BaMgAg (I4/mmm); PBEsol; density of states within about 0.2 eV of the Fermi level: 0.755 states/eV per atom
Au₃Ag₂In₂ (P1̄), (001) surface plane, t_film = 19.8 Å; PBEsol (remark: doubtful); density of states within about 0.2 eV of the Fermi level: 0.342 states/eV per atom
Hf₂Zn (I4/mmm), (100) surface plane, t_film = 6.4 Å; r2SCAN+SOC; density of states within about 0.2 eV of the Fermi level: 1.270 states/eV per atom
YMn₂B₂ (I4/mmm), (100) surface plane, t_film = 6.9 Å; HSE06; density of states within about 0.2 eV of the Fermi level: 0.258 states/eV per atom; spin polarisation near the Fermi level: -0.47 %; largest spin moment on one atom: 3.670 μB
Fe₄Rh₅Zn (P4/mmm); r2SCAN+rVV10; density of states within about 0.2 eV of the Fermi level: 0.464 states/eV per atom; spin polarisation near the Fermi level: -67.47 %; largest spin moment on one atom: 3.461 μB
Ba₂Rh (P4₂/mnm); r2SCAN; density of states within about 0.2 eV of the Fermi level: 1.024 states/eV per atom
SrAuP (P-6m2); vdW-DF2; density of states within about 0.2 eV of the Fermi level: 0.237 states/eV per atom; mean Fermi velocity: 3.903 10⁵ m/s
Mg₄La₂PtAg (Amm2), (110) surface plane, t_film = 5.8 Å; r2SCAN; density of states within about 0.2 eV of the Fermi level: 0.764 states/eV per atom
Y₂IrSi₂ (P4/mbm), (100) surface plane, t_film = 6.4 Å; PBEsol; density of states within about 0.2 eV of the Fermi level: 0.815 states/eV per atom
FePdNi₄ (C2/m), (110) surface plane, t_film = 12.8 Å; HSE06; density of states within about 0.2 eV of the Fermi level: 0.254 states/eV per atom; spin polarisation near the Fermi level: -21.52 %; largest spin moment on one atom: 3.483 μB
ScAl2 (P6/mmm), (11-20) surface, 11.1 Å film; HSE06 (remark: doubtful); density of states within about 0.2 eV of the Fermi level: 0.421 states/eV per atom
ZrNb₂CN₂ (P3̄m1), (101̄0) surface plane, t_film = 8.2 Å; optB88-vdW; density of states within about 0.2 eV of the Fermi level: 0.385 states/eV per atom
Mn2Ga2Si (P-3m1); WC; density of states within about 0.2 eV of the Fermi level: 0.600 states/eV per atom; spin polarisation near the Fermi level: 12.93 %; largest spin moment on one atom: 2.002 μB
Sc₅Sb₄S (I4/mmm), (110) surface plane, t_film = 11.4 Å; HSE06; density of states within about 0.2 eV of the Fermi level: 0.205 states/eV per atom
MnRh₂Al₃ (P4/mmm), (101) surface plane, t_film = 11.2 Å; HSEsol; density of states within about 0.2 eV of the Fermi level: 0.261 states/eV per atom; spin polarisation near the Fermi level: 10.22 %; largest spin moment on one atom: 3.754 μB
TiNiP (Pnma), (001) surface plane, t_film = 13.7 Å; PBEsol; density of states within about 0.2 eV of the Fermi level: 0.881 states/eV per atom
B2 RhGa (Pm-3m); GAM; density of states within about 0.2 eV of the Fermi level: 0.388 states/eV per atom; mean Fermi velocity: 4.609 10⁵ m/s
MgHf4Zn5 (P4/mmm), (110) surface, 6.9 Å film; r2SCAN; density of states within about 0.2 eV of the Fermi level: 0.736 states/eV per atom
Ba2Zn (I4/mmm), (110) surface, 11.5 Å film; HSE06; density of states within about 0.2 eV of the Fermi level: 0.885 states/eV per atom
MnIr₄ (I4/m), (001) surface plane, t_film = 5.7 Å; r2SCAN (remark: not the ground state); density of states within about 0.2 eV of the Fermi level: 1.140 states/eV per atom; spin polarisation near the Fermi level: 15.54 %; largest spin moment on one atom: 4.180 μB
Ir5Rh4 (Immm), (010) surface, 8.1 Å film; PBEsol; density of states within about 0.2 eV of the Fermi level: 1.347 states/eV per atom
Pd6Ge2As (P-62m), (10-10) surface, 5.9 Å film; rev-vdW-DF2; density of states within about 0.2 eV of the Fermi level: 0.465 states/eV per atom
MgZr₂Rh (P4mm), (110) surface plane, t_film = 6.8 Å; r2SCAN; density of states within about 0.2 eV of the Fermi level: 0.908 states/eV per atom
Ag₃Cu (R3̄m); PBEsol; density of states within about 0.2 eV of the Fermi level: 0.271 states/eV per atom; mean Fermi velocity: 12.75 10⁵ m/s; shear modulus (Hill average): 37.46 GPa; Young's modulus (Hill average): 102.3 GPa; elastic constant C11: 188.3 GPa; elastic constant C12: 100.9 GPa